Computed values

With r2SCAN+rVV10, we obtain for the (10-10) surface of alpha-B2O3 in P3121 a surface energy σ of 0.88 J m⁻². Experimentally, B2O3 (phase not stated) has a mean surface energy of 0.096 J/m² (solid).
Calculations on Nb2SeS2 in P21/c with r2SCAN+rVV10 yield a mean atomic volume of 18.7 A^3/atom.
With r²SCAN, we obtain for AuCoO₂ in R-3m, no. 166 a net magnetic moment μ of 0.00 Bohr magnetons per atom.
Calculations on the (001) CaB₂O₄ surface in P2₁, no. 4 with r²SCAN yield a surface energy σ of 0.90 J m⁻².
Calculations on W₂Mg₄O₉ in C2/c, no. 15 with r2SCAN+U (remark: the magnetic order is undecided) yield a net magnetic moment μ of 0.13 Bohr magnetons per atom.
With r²SCAN, we obtain for Y2MnCoSi2 in P21/m a ρ_calc of 5.33 g cm⁻³, an energy relative to competing phases of 42 meV per atom, a cohesion energy of 4.91 eV per atom and a DOS at the Fermi level of 0.49 per eV per atom.
Calculations on orthorhombic NbO(PO4) in Pnma with DD-RSH-CAM with spin-orbit coupling yield a theoretical energy by which the lowest direct gap exceeds the band gap with the DD-RSH-CAM functional of 0.00 eV.
With r²SCAN, we obtain for PdMn₃ in P6₃/mmc, no. 194 a ρ_calc of 7.67 g cm⁻³, an energy relative to competing phases of 19 meV per atom, a cohesion energy of 3.70 eV per atom and a DOS at the Fermi level of 0.52 per eV per atom.
With r2SCAN+U, we obtain for Cu₃SrO₄ in P4/mmm, no. 123 a theoretical smallest direct gap of 1.60 eV.
Calculations on Fe₂ScP in Fm-3m, no. 225 with r²SCAN yield a ρ_calc of 6.73 g cm⁻³, an energy relative to competing phases of 635 meV per atom and a cohesion energy of 4.40 eV per atom.
With PBE0, we obtain for BaHf(BO3)2 in R-3c a net magnetic moment μ of 0.00 Bohr magnetons per atom.
Calculations on the (11-20) Be₅CaP₄ surface in R3m, no. 160 with r²SCAN yield a surface energy σ of 0.58 J m⁻².